We ran BEEF-vdW on tetragonal intermetallic IrCo2Pt2 (P4/n, tetragonal) and found that its electronic density of states near the Fermi level (within about 0.4 eV) is 1.254 states/eV per atom, its spin polarization P close to the Fermi level is -23.42 % and its maximum site-projected spin moment is 1.820 Bohr magnetons. We ran mBEEF on Hf6TiMnPd4 (I4mm) (+4.5% shear strain between [110] and [001]) (remark: not the ground state; doubtful) and found that its electronic density of states near the Fermi level (within about 0.4 eV) is 0.694 states/eV per atom, its spin polarization P close to the Fermi level is 0.70 % and its maximum site-projected spin moment is 3.728 Bohr magnetons. When monoclinic intermetallic FePt3Ni8 (P2/m, monoclinic) (+3% isotropic strain within the (100) plane) is calculated with DFT (r2SCAN), the electronic density of states near the Fermi level (within about 0.4 eV) is 0.977 states/eV per atom, the spin polarization P close to the Fermi level is -67.22 % and the maximum site-projected spin moment is 3.266 Bohr magnetons. When orthorhombic magnesium molybdenum nitride Mg3MoN3 (Cmcm, orthorhombic) (+0.8% isotropic strain within the (001) plane) is calculated with hybrid DFT (HSE06), the electronic density of states near the Fermi level (within about 0.4 eV) is 0.075 states/eV per atom. When trigonal Pt4TaS7Se3 (P3m1, trigonal) (sheared by +2.25% between the [1-100] and [0001] axes) is calculated with rev-vdW-DF2, the electronic density of states near the Fermi level (within about 0.4 eV) is 0.249 states/eV per atom, the strain energy per atom is 0.719 meV per atom and the τ_shear is 0.521 GPa. We ran DFT (r2SCAN) on SrCu4Sn2 (I4/mcm) (+2.4% biaxial strain in the (001) plane, other dimensions held) and found that its electronic density of states near the Fermi level (within about 0.4 eV) is 0.296 states/eV per atom and its ⟨σ∥⟩ (tension positive) is 3.919 GPa. When cubic intermetallic ZrAuIn (P-43m, cubic) is calculated with DFT (PBEsol), the electronic density of states near the Fermi level (within about 0.4 eV) is 0.810 states/eV per atom and the relative energy vs. F-43m ordering is 283.0 meV per atom. We ran HISS on orthorhombic copper gallium telluride CuGa2Te4 (Fmm2, orthorhombic) and found that its electronic density of states near the Fermi level (within about 0.4 eV) is 0.375 states/eV per atom. We ran DFT (PBEsol) on orthorhombic PdSiTe (Pca2_1, orthorhombic) and found that its electronic density of states near the Fermi level (within about 0.4 eV) is 0.204 states/eV per atom, its G_Hill is 51.64 GPa, its isotropic Young's modulus in the Voigt–Reuss–Hill (VRH) scheme is 134.4 GPa, its VRH Poisson's ratio is 0.301, its vL (polycrystal) is 4.952 km s⁻¹ and its transverse elastic wave velocity in the polycrystal is 2.642 km s⁻¹. We ran DFT (PBEsol) on monoclinic intermetallic LuAu4 (C2/m, monoclinic) and found that its electronic density of states near the Fermi level (within about 0.4 eV) is 0.249 states/eV per atom. When Co2Cu2NiAl5 (P-1) is calculated with SOGGA, the electronic density of states near the Fermi level (within about 0.4 eV) is 0.453 states/eV per atom. We ran DFT (PBEsol) on rhombohedral intermetallic Ti7In4 (R-3m, rhombohedral) and found that its electronic density of states near the Fermi level (within about 0.4 eV) is 1.351 states/eV per atom and its spin polarization P close to the Fermi level is -1.07 %. We ran DFT (PBEsol) on Fe4Co4SiGe3 (P-1) and found that its electronic density of states near the Fermi level (within about 0.4 eV) is 1.035 states/eV per atom, its spin polarization P close to the Fermi level is -42.86 %, its maximum site-projected spin moment is 2.186 Bohr magnetons and its relative energy vs. Pm ordering is -1.888 meV per atom. We ran BEEF-vdW on monoclinic SnCu4GeTe6 (Cm, monoclinic) (+0.5% uniaxial strain parallel to [010]) and found that its electronic density of states near the Fermi level (within about 0.4 eV) is 0.230 states/eV per atom. We ran DFT (r2SCAN) on cubic intermetallic Mg4GaPb (Fd-3m, cubic) and found that its electronic density of states near the Fermi level (within about 0.4 eV) is 0.345 states/eV per atom and its relative energy vs. P4/mmm ordering is -1.231 meV per atom. When Ta3Nb2WC6 (P3m1) is calculated with DFT (PBEsol), the electronic density of states near the Fermi level (within about 0.4 eV) is 0.364 states/eV per atom. We ran rev-vdW-DF2 on monoclinic zirconium niobium tin selenide ZrNbSn2Se8 (Pm, monoclinic) (in the ZrNbSn2S8 lattice) and found that its electronic density of states near the Fermi level (within about 0.4 eV) is 0.316 states/eV per atom. We ran PBEsol+SOC on rhombohedral chromium gallium nitride Cr2GaN (R3m, rhombohedral) (spin-unpolarized) and found that its electronic density of states near the Fermi level (within about 0.4 eV) is 1.069 states/eV per atom and its energy difference ΔE relative to the ferromagnetically initialised solution is 2.79 meV per Cr atom. We ran DFT (PBEsol) on orthorhombic iron cobalt silicide FeCoSi (Pnma, orthorhombic) (+2.4% isotropic strain within the (010) plane) and found that its electronic density of states near the Fermi level (within about 0.4 eV) is 1.123 states/eV per atom, its spin polarization P close to the Fermi level is -33.86 %, its maximum site-projected spin moment is 1.646 Bohr magnetons, its strain energy per atom is 11.76 meV per atom and its ⟨σ∥⟩ (tension positive) is 6.913 GPa. When In6AlN3As4 (R3m) is calculated with DFT (r2SCAN), the electronic density of states near the Fermi level (within about 0.4 eV) is 0.299 states/eV per atom. When Pd5P (Cmme) is calculated with hybrid DFT (HSE06), the electronic density of states near the Fermi level (within about 0.4 eV) is 0.510 states/eV per atom. We ran DFT (PBEsol) on trigonal Fe2Ti3Zr6Hf3Se4 (P31m, trigonal) (under an applied pressure of 3 GPa) and found that its electronic density of states near the Fermi level (within about 0.4 eV) is 0.789 states/eV per atom. When monoclinic Zr6CN4O (C2, monoclinic) is calculated with hybrid DFT (HSE06), the electronic density of states near the Fermi level (within about 0.4 eV) is 0.241 states/eV per atom. We ran optB88-vdW on Pt5Cu7 (Cmmm) and found that its electronic density of states near the Fermi level (within about 0.4 eV) is 0.609 states/eV per atom. We ran DFT (r2SCAN) on rhombohedral Sb4MnSe8 (R-3m, rhombohedral) (under biaxial strain of +2.4% in the (0001) plane, other dimensions fixed) and found that its electronic density of states near the Fermi level (within about 0.4 eV) is 0.425 states/eV per atom, its spin polarization P close to the Fermi level is 12.28 %, its maximum site-projected spin moment is 4.305 Bohr magnetons, its strain energy per atom is 9.501 meV per atom and its ⟨σ∥⟩ (tension positive) is 2.310 GPa. When trigonal Ga2In5SbN8 (P3m1, trigonal) is calculated with DFT (PBEsol), the electronic density of states near the Fermi level (within about 0.4 eV) is 0.128 states/eV per atom. When tetragonal intermetallic TaNbAu8Ag2 (P4/mmm, tetragonal) is calculated with DFT (PBEsol), the electronic density of states near the Fermi level (within about 0.4 eV) is 0.465 states/eV per atom. We ran DFT (r2SCAN) on monoclinic tantalum aluminum silicide TaAlSi (P2_1/m, monoclinic) and found that its electronic density of states near the Fermi level (within about 0.4 eV) is 0.337 states/eV per atom. When hexagonal scandium titanium lead nitride ScTiPbN (P-6m2, hexagonal) is calculated with TM, the electronic density of states near the Fermi level (within about 0.4 eV) is 0.559 states/eV per atom. We ran DFT (PBEsol) on orthorhombic indium gold bismuth antimonide In2Au4BiSb (Amm2, orthorhombic) (+1.6% uniaxial strain parallel to [010]) and found that its electronic density of states near the Fermi level (within about 0.4 eV) is 0.384 states/eV per atom and its uniaxial stress σ (positive in tension) is 0.544 GPa. When Ba5Ga5Sn (P-6m2) (+3.6% biaxial strain in the (0001) plane) is calculated with DFT (PBEsol), the electronic density of states near the Fermi level (within about 0.4 eV) is 0.431 states/eV per atom and the ⟨σ∥⟩ (tension positive) is 1.475 GPa. We ran DFT-LDA on monoclinic ordered Si1.5Ge0.5C (Cm, monoclinic) and found that its electronic density of states near the Fermi level (within about 0.4 eV) is 0.137 states/eV per atom.